First-principles data

trigonal PtTiS4 (P-3m1), neutral v_{S} defect (site 1 of 4), 36-atom cell | rVV10 | DOS within ~0.4 eV of EF: 0.347 states/eV per atom
orthorhombic Pt2Ca2SiGe5 (Amm2) | GGA-PBEsol | DOS within ~0.4 eV of EF: 0.314 states/eV per atom
MoSi2-type Ti2Pd (I4/mmm), Bi substituting for Ti, 10% Bi | SCAN+rVV10 | DOS within ~0.4 eV of EF: 0.746 states/eV per atom
monoclinic Ag3TeS3 (P2_1/m), neutral Te_{Ag} defect (5-fold site), 28-atom cell | HSE06 | DOS within ~0.4 eV of EF: 0.266 states/eV per atom
tetragonal UGeTe (I4/mmm), neutral Ge_{Te} defect, 30-atom cell | GGA-PBEsol | DOS within ~0.4 eV of EF: 2.076 states/eV per atom | spin polarization ratio near the Fermi energy: 69.38 % | net spin magnetisation per cell: 17.16 μ_B | maximum local spin moment: 1.663 μ_B
tetragonal GaZr4Si (I422), neutral Zr_{i} defect, 24-atom cell | LDA | DOS within ~0.4 eV of EF: 0.727 states/eV per atom
W2C (Pbcn) | r²SCAN | DOS within ~0.4 eV of EF: 0.465 states/eV per atom
orthorhombic Ta3B4 (Immm), Fe_{Ta} defect (7-fold site), 1 in 15 | r2SCAN+rVV10 | DOS within ~0.4 eV of EF: 0.247 states/eV per atom | spin polarization ratio near the Fermi energy: -13.68 % | net spin magnetisation per cell: 3.213 μ_B | maximum local spin moment: 2.809 μ_B
cubic Zn3Hf3N (Fd-3m), Sr_{Hf} defect, 1 in 12 | r²SCAN (remark: doubtful: the average over energy may be far from the value at the Fermi level itself, and can even change the other way) | DOS within ~0.4 eV of EF: 0.524 states/eV per atom
tetragonal VNbGe2Sb2 (P4mm), Zr_{Nb} defect, 1 in 4 | HSE06 | DOS within ~0.4 eV of EF: 0.234 states/eV per atom
Cr6GaAs (Pm-3), Si substituting for Ga, 1 in 4 | TM | DOS within ~0.4 eV of EF: 0.753 states/eV per atom
hexagonal AlInPt2Mg4 (P-6m2), Sn_{In} defect, 1 in 4 | r²SCAN (remark: doubtful) | DOS within ~0.4 eV of EF: 0.248 states/eV per atom
rhombohedral MoW4Ta2 (R-3m), neutral v_{W} defect (next to 3 Mo, 4 Ta and 7 W), 28-atom cell | HSE06 | DOS within ~0.4 eV of EF: 0.428 states/eV per atom
cubic Cu3Pt (Pm-3m) | HSE06 | DOS within ~0.4 eV of EF: 0.284 states/eV per atom
Au3Ag2In (Pmmn), neutral Au-on-Ag antisite, 24-atom cell | r²SCAN | DOS within ~0.4 eV of EF: 0.258 states/eV per atom
tetragonal Ni3Hf4P8 (P-4m2), Te_{P} defect (site 3 of 4), 6.25% Te | r²SCAN | DOS within ~0.4 eV of EF: 0.415 states/eV per atom